r²SCAN gives the (131) surface of GaMn5 [No. 65] a work function of 4.39 eV. r²SCAN predicts that the (211) surface of Cu3Au-type Ir3Ta has a work function of 4.82 eV. r²SCAN gives the (001) surface of CoMg2Sc2 [No. 139] a work function of 3.16 eV. r²SCAN gives the (112) surface of dizirconium silicide [No. 140] a work function of 3.29 eV. r²SCAN predicts that the (010) surface of BaNiZn2 [Cmcm] (no spin) has a work function of 1.94 eV. r²SCAN gives the (013) surface of SnTi4 [No. 74] a work function of 3.83 eV. r²SCAN gives the (201) surface of TcNi [P4/mmm] a work function of 4.81 eV. r²SCAN gives the (061) surface of Al2B2CoFe2 [No. 65] a work function of 4.74 eV.